Calculated properties

Calculations on CdCl2 in P-4m2 with r²SCAN+D3(BJ) yield a mh* (harmonic average over directions) of 1.066 m₀.
Calculations on a sheet of ZrNI in R-3m (2 layers) with optB88-vdW yield a cleaving energy of 0.3 J/m².
Calculations on trigonal In2Ga6Se5S3 in P3m1 with MACE-MPA-0+D3(BJ) (machine-learned potential) yield a ΔEf of -0.6 eV/atom.
Calculations on Rb at the K position (6-fold site) in monoclinic K3GaO3 in C2/m (1 in 12) with PBE+D3(BJ) yield a substitution energy of 0.3 eV.
With WC, we obtain for Y3InAs2Br6 in Fmmm (remark: doubtful: the cell and its end members may not have kept one structure) an enthalpy of mixing ΔH_mix from the P4/mmm end members Y2AsBr3 and In2AsBr3 of 14.62 meV atom⁻¹.
Calculations on VW4Ge3Si7 in Cm with DFT-LDA (remark: doubtful: the average over energy may be far from the value at the Fermi level itself, and can even change the other way) yield an average DOS within approximately ±0.4 eV of the Fermi level of 0.250 states/eV per atom.
Calculations on tetragonal Zr2Ir in I4/mcm with DFT-LDA yield an average DOS within approximately ±0.2 eV of the Fermi level of 1.103 states/eV per atom.
Calculations on cubic MgZnSc4N4F4 in F-43m with DFT (PBE) yield a B0 of 97 GPa.
Calculations on Ge13Si3 in Cm with DFT (PBEsol) yield an a-axis lattice constant of 13.09 angstrom, a b lattice parameter of 7.937 angstrom and a c lattice constant of 9.495 angstrom.
With DFT (PBE), we obtain for collapsed tetragonal CaFe2As2 in I4/mmm an average DOS within approximately ±0.2 eV of the Fermi level of 0.484 states/eV per atom.
With MACE-MPA-0 (machine-learned potential), we obtain for Cu substituting for Zn in MgZnO2 in R-3m (under +1% of biaxial strain in the (0001) plane ({111} on the underlying cubic axes), 1 in 7) a substitution energy of 2.1 eV.
Calculations on In8Al2P6SbAs3 in Pm with PET-MAD-S 1.6 (machine-learned potential) yield a B0 of 62 GPa.
Calculations on a monoclinic GeSiO4(010) slab in P21/c (4.3 Å film) with PBE+D3(BJ) yield an EA of 5.6 eV.
Calculations on a chalcopyrite AgGaSe2(110) slab (4.3 Å film) with HSE06@PBE yield an ionisation energy of 6.7 eV.
Calculations on monoclinic InBiSb2Se2Te4 in Pm with r2SCAN meta-GGA (remark: doubtful: it includes the strain energy of another functional's geometry) yield a ΔEf of -0.3 eV/atom.
Calculations on a neutral S vacancy (4-fold site) in covellite CuS in P63/mmc (36-atom cell) with DFT (PBE) yield an average outward displacement of the defect's nearest neighbors of 0.357 angstrom and a displacement d_max of the most displaced host atom of 0.567 angstrom.